{"compound": "the aqueous reaction SiF3(NHBH2) + H3PO4 → BH2(NH2) + SiF3(OP(O)(OH)2)", "system": "undissociated molecules at 1 mol/L in pure water, no explicit solvent", "method": "PBE0-D3(BJ)/SMD//B3LYP-D4", "remark": "checked against only a few measurements", "Gibbs energy of reaction at 25 °C [kJ/mol]": -30.2}
{"compound": "SiO2", "space_group": "P3121", "system": "(11-20) surface, α-quartz structure, 17.2 Å slab, relaxed in the 1×1 cell, a corrugated cut whose sides interlock by 1.41 Å, with O outermost on both sides, on one of the slab's two faces, for the O atom 0.53 Å below the outermost atom", "method": "r2SCAN meta-GGA", "remark": "may depend on the slab's thickness; the slab may have begun to change phase, so it may depend on the thickness; the clean faces are a reconstruction, which may need heat to form", "outward displacement from the bulk site [Å]": -1.76, "lateral displacement from the bulk site [Å]": 1.81, "Bader charge [e]": -1.62, "shortest O-Si distance [Å]": 1.65}
{"compound": "IM2 along the aqueous-phase pathway for Si–N bond breaking by the H2F3⁻ anion in the Si(NHSiH3)2(NH2)-NHSiH3 cluster model of silicon nitride", "system": "3 further explicit waters, etchant at 1 mol/L, associative path; at this point: adduct", "method": "B3LYP-D4/C-PCM", "Si-N distance (bond to the leaving group) [Å]": 1.720, "Si-F distance (new bond) [Å]": 1.737, "angle between the new bond and the bond to the leaving group [degrees]": 90}
{"compound": "gaseous Me2NNH2", "system": "name: 1,1-dimethylhydrazine", "method": "binary-encounter-Bethe (BEB) theory on G0W0 levels//ωB97X-D3(BJ)", "remark": "not checked against measurements", "electron-impact ionization rate coefficient (Maxwellian electrons, kT = 2 eV) [m³/s]": 3e-16, "electron-impact ionization rate coefficient (Maxwellian electrons, kT = 3 eV) [m³/s]": 2.2e-15, "electron-impact ionization rate coefficient (Maxwellian electrons, kT = 5 eV) [m³/s]": 1.4e-14, "electron-impact ionization rate coefficient (Maxwellian electrons, kT = 10 eV) [m³/s]": 7.5e-14}
{"compound": "the aqueous reaction CH3C(O)OOH + SiH2(OH)2 → CH3COOH + SiH(OH)3", "system": "undissociated molecules at 1 mol/L in pure water, no explicit solvent", "method": "DLPNO-CCSD(T)/CBS//B3LYP-D4 plus ωB97M-V/SMD solvation", "remark": "checked against only a few measurements", "Gibbs energy of reaction at 25 °C [kJ/mol]": -461.5}
{"compound": "Re interstitial in a-Ni50Ta50", "system": "starting positions at the largest voids, after relaxation, mean over sites", "method": "PBEsol on r²SCAN geometries", "remark": "not checked against measurements; a learned potential made the glass", "solution energy (against bulk Re) [eV]": 0.54, "solution energy at the easiest hop's saddle (against bulk Re) [eV]": 1.98}
{"compound": "amorphous SnO2", "system": "reaction Sn-O + H2O → Sn-OH + H-O of one molecule with one Sn-O bond, at one 1.97 Å bond picked for a low product, with the attacked Sn bonded to 5 O, and the leaving O to 2 Sn at an angle of 142° to the bond, at the transition state", "method": "r²SCAN+rVV10", "remark": "a learned potential made the glass; other bonds change too; the attacked bond doesn't fully break", "Bader charge of the attacked Sn [e]": 2.52, "Bader charge of the leaving O [e]": -1.26, "Bader charge of the molecule's O [e]": -1.30, "Bader charge of the transferred H [e]": 0.64}
{"compound": "4H-silicon carbide", "system": "defect pair of Mg replacing Si and Ti replacing Si, both on k sites of Si, spin moment 1 μB in charge state -1 and 0 μB in charge state -2", "method": "r2SCAN meta-GGA", "remark": "such values missed their lab check", "relaxation energy (charge -1, from the geometry of charge -2) [eV]": 0.23, "Huang Rhys factor (charge -1, from the geometry of charge -2)": 3.3, "effective phonon energy (charge -1, along the -1/-2 configuration coordinate) [meV]": 57, "relaxation energy (charge -2, from the geometry of charge -1) [eV]": 0.32, "Huang Rhys factor (charge -2, from the geometry of charge -1)": 4.2, "effective phonon energy (charge -2, along the -1/-2 configuration coordinate) [meV]": 67}
{"compound": "amorphous indium-gallium oxide (1:5 In:Ga)", "system": "Ga atom (bonded to 4 O at 1.80 to 1.89 Å), pristine, quenched model 7", "method": "r2SCAN meta-GGA", "remark": "such values missed their lab check; a learned potential made the glass; the sign means little, as η is near 1", "quadrupole coupling C_Q of ⁷¹Ga [MHz]": 16.6, "field-gradient asymmetry η": 0.90}
{"compound": "adsorbed NH3 on Ir(111) (cyclopentadienyl precoverage 1.9 nm⁻²)", "system": "1.61 nm² of surface per periodic cell", "method": "rev-vdW-DF2", "remark": "this method missed its lab check on clean surfaces; the layer has a lower arrangement that the search missed; the clean surface's cell may differ in width", "change in adsorption energy from the clean surface (positive if weaker) [eV]": 0.34}
{"compound": "Y-doped polar orthorhombic HfO2 (Pca2₁) with Y on 12.5% of cation sites and charge-compensating vacancies on 3.12% of O sites", "system": "(001) film, 0% biaxial strain, one Hf28Y4O62 SQS", "method": "r²SCAN+rVV10", "mean polar displacement of the anions from their fluorite sites [Å]": 0.242}
{"compound": "interstitial O in amorphous In-Ga-O with an In/Ga atomic ratio of 2/1", "system": "at a site where it rests at charge 0 as a peroxide ion, with O bonded to Ga at 2.14 Å, In at 2.24 Å, In at 2.44 Å, and O bonded to Ga at 2.05 Å, In at 2.23 Å, In at 2.40 Å, In at 2.63 Å", "method": "r2SCAN meta-GGA", "remark": "a learned potential made the glass; not checked against measurements, and a related check on crystals missed; a single hole may be bound too weakly; one site in one model; a lower form of another sort isn't counted", "transition level above valence band (0/-1) [eV]": 0.49, "transition level above valence band (-1/-2) [eV]": 0.37}
{"compound": "InGaZnO4 (IGZO)", "space_group": "P2/m, No. 10", "system": "defect pair of an interstitial F atom and an interstitial F atom, cation-ordered structure, total magnetic moment 0 μB for q = 0 and 1 μB for q = -1, metastable configuration at q = 0", "method": "HSE06 hybrid DFT", "remark": "a lower electronic state was found; it has rearranged away from the named sites; one charge is never the lowest (negative U); such values missed their lab check", "relaxation energy (charge 0, from the geometry of charge -1) [eV]": 2.24}
{"compound": "H interstitial in amorphous In-Sn-Zn-O (In:Sn:Zn = 3:1:2)", "system": "site-averaged", "method": "HSE06 (relaxed in HSE06)", "remark": "a learned potential made the glass; not checked against measurements; the RPA puts such levels lower in energy", "transition level below conduction band (+1/-1, counting only the hydride at -1) [eV]": -1.19}
{"compound": "GaAs", "space_group": "F-43m", "system": "Ga vacancy at the Ga core of the Lomer edge dislocation, Burgers vector 1/2⟨110⟩, line along ⟨110⟩, glide plane (001), core structure: 5/7 ring, one defect per 16.0 Å of line", "method": "HSE06 on r²SCAN geometries", "remark": "the same calculation in r2SCAN missed its lab check in Si; may be much too strong, as the cell's other dislocations add to the shear; includes the potential of a charged line, which depends on the cell; the crystal between the cell's cores is strongly sheared; a neighbour fills the vacancy at the core or in the bulk", "binding energy to the dislocation (positive if they attract, Fermi level 47% of the way up the gap, charge +3 at the core and -2 in the bulk) [eV]": 1.41, "binding energy to the dislocation (positive if they attract, charge +3) [eV]": 2.69, "binding energy to the dislocation (positive if they attract, charge -2) [eV]": 0.74, "binding energy to the dislocation (positive if they attract, charge -3) [eV]": 0.49}
{"compound": "gas-phase ion-pair production with cation rearrangement (e⁻ + C2F5CH2OH → CF3CF2CH2⁺ + OH⁻ + e⁻)", "system": "parent molecule: 2,2,3,3,3-pentafluoro-1-propanol", "method": "CCSD(T)//ωB97X-D3(BJ)", "remark": "not checked against measurements", "thermochemical threshold energy at 0 K [eV]": 10.40}